First-principles data

Formula; Symmetry; Functional; Theoretical minimum direct energy gap [eV]
triclinic C₄H₄O₅N; P-1, triclinic; r2SCAN+rVV10; 2.90